Simulation summary

PBEsol predicts that SrZn2Ag3 (space group P6/mmm) has a lowest optical phonon at the zone centre (negative if imaginary) of 57.82 cm⁻¹, a resistivity from phonons at 300 K (in the basal plane) of 11.71 μΩ cm, a resistivity from phonons at 300 K (along c) of 6.193 μΩ cm, an electron-phonon coupling constant λ of 0.308 and an electrons' mean free path at 300 K of 14.01 nm.